First-principles data

Y2PaNH4 [R3m, No. 160] | PBEsol, at 300 K with vibrations | volume at 300 K with vibrations by PBEsol 12.31 Å³ per atom
Cd(NO3)Br [Pna21, No. 33] | r²SCAN, of the electrons alone, at long wavelengths | refractive index 1.758 | birefringence 0.063